formula; system; method; remark; ionization energy averaged over both surfaces [eV]; EA (average of both surfaces) [eV]; calculated bandgap energy (counting any surface states) [eV]
a free-standing (110) film of 8 cation layers cut from polar orthorhombic (Pca21) ZrO2; polar axis c, with 1 × (3 O replaced by 2 N) on each face per 37 Å² cell; one-shot HSE06 on r²SCAN+rVV10 orbitals and geometries; "not checked against measurements; the k-mesh can miss a band edge"; 5.87; 1.55; 4.32